Calculations on the Te_i defect in tetradymite (Bi2Te2S) [R-3m, #166] (Δμ at the growth limit of lowest defect ΔHf) with r²SCAN+rVV10 with HSE06 band edges (remark: further charges may be stable) yield a formation energy with Fermi level at valence band top (charge -2) of 4.01 eV. With HSE06 hybrid DFT, we obtain for the (N_O + Zn_Sn) complex in rutile tin dioxide (remark: shallow levels aren't counted) a lowest stable charge of -2 e. With r2SCAN meta-GGA, we obtain for the (100) surface of Y2Hf2N3 [C2/m] (ending in half a plane of N over Y) an outer atoms move out from slab middle (N) of -0.35 Å. Calculations on C on As's site next to Si on As's site in cubic BAs [F-43m] with r2SCAN meta-GGA yield a binding energy (positive if they attract) (C_As(-1) + Si_As(-1) → C_As–Si_As(-2)) of -0.49 eV. With r2SCAN meta-GGA, we obtain for a random alloy of V3Si0.25Sn0.75 [Pm-3n] a formation energy of -0.21 eV per atom. Calculations on NaMoSbO5 (100) [P21/c, #14] (terminated by Sb over O) with r2SCAN meta-GGA yield an outer atoms move out from slab middle (Sb) of -0.10 Å. With HSE06 hybrid DFT, we obtain for the (O_N + v_N) complex in disilicon dinitride oxide [Cmc21, #36] (remark: v_N(+3) can rearrange into a lower defect; v_N can rearrange into a lower defect) a binding energy (positive if they attract) (Fermi level at the valence band's top) of -1.30 eV. With r²SCAN with HSE06 band edges, we obtain for the Ge_i defect in Ge3SiO8 [P3221, #154] (remark: further charges may be stable) a zero phonon line (hole capture at charge 0) of 3.16 eV, a relaxation energy (hole capture at charge 0) of 0.93 eV, a mean phonon energy (hole capture at charge 0) of 64 meV, a classical barrier to nonradiative capture (hole capture at charge 0) of 1.35 eV, an emission peak if radiative (hole capture at charge 0) of 2.24 eV and an emission width at 300 K (hole capture at charge 0) of 0.62 eV. Calculations on Y3GaN (110) [Pm-3m, #221] (terminated by half a plane of Y over YGaN) with r2SCAN meta-GGA yield a surface energy of 1.34 J/m². Calculations on the O_Sb defect in rhodium diantimonide [P21/c, #14] (4e Wyckoff site, (x, y, z) = (0.16, 0.14, 0.83)) with r²SCAN with HSE06 band edges (remark: further charges may be stable) yield a transition level above valence band (+1/-1) of 0.02 eV and a transition level below conduction band (+1/-1) of 0.10 eV. Calculations on the Mg_Cu defect in MgCuP [Pnma, #62] (Δμ at the growth limit of lowest defect ΔHf) with r²SCAN with HSE06 band edges (remark: further charges may be stable) yield a formation energy with Fermi level at valence band top (charge +1) of 0.88 eV and a formation energy with Fermi level at valence band top (charge 0) of 1.36 eV. With r²SCAN+rVV10 on a learned potential's paths, we obtain for v_Se migration in orthorhombic tin selenide [Pnma, #62] (ion charge: -2, path: the easiest that leads in all three directions) a migration barrier in all three directions of 1.17 eV. Calculations on the (11-20) surface of GaF3 [R-3c] (ending in half a plane of F over half a plane of F and F, from the bulk band edges) with r2SCAN meta-GGA yield an ionization energy of 12.33 eV. With r²SCAN with HSE06 band edges, we obtain for vanadium at the tin position in magnesium metastannate [R3c, #161] an emission width at 300 K (hole capture at charge 0) of 0.66 eV. Calculations on Se and Zr on each other's sites in 1T-ZrSe2 [P-3m1] (charge: 0) with r²SCAN+rVV10 (remark: ends as another defect, in which an exchanged atom lies far from the site that it was given) yield an energy to exchange two nearby atoms of 7.99 eV. With PBE0, we obtain for the (C_O + F_i) complex in monoclinic zirconia [P21/c, #14] (remark: C_O–F_i(-1) can rearrange into a lower defect; the host may rearrange around C_O–F_i(-1); C_O–F_i can rearrange into a lower defect) a transition level above valence band (-1/-3) of 4.14 eV. With r²SCAN+rVV10, we obtain for the (201) surface of LaY3As4 [Cmmm] (ending in LaY3As4 over LaY3As4) a surface energy of 0.85 J/m². Calculations on PrPt4B (10-11) [P6/mmm, #191] (terminated by Pr over Pt) with r2SCAN meta-GGA yield a work function of 3.45 eV. Calculations on the (131) surface of LaPtSn3 [Cmmm] (ending in PtSn3 over 2 La) with r2SCAN meta-GGA yield a tensile surface stress averaged over directions of 0.2 N/m. Calculations on interstitial H in In2AsP [I-42d] with DD-RSH-CAM yield a transition level above valence band (+1/0) of 0.97 eV and a transition level below conduction band (+1/0) of 0.00 eV. With r2SCAN meta-GGA, we obtain for a random alloy of Mo3Se2Te2 [R-3] a mixing energy of 10.6 meV/atom, an interaction parameter of 0.074 eV per shared site, a density of 6.83 g/cm³ and a volume above Vegard's law of 0.4 %. Calculations on the (100) surface of NpBe13 [Fm-3c] (ending in Np over 2 Be) with r2SCAN meta-GGA yield a work function of 2.36 eV. Calculations on TiTaN (100) [Pnma, #62] (terminated by half a plane of TiN over Ta) with r2SCAN meta-GGA yield a work function of 3.51 eV. With r2SCAN meta-GGA, we obtain for K2CdPb (100) [Cmcm, #63] (terminated by K over CdPb, from the bulk band edges) an ionization energy of 2.01 eV.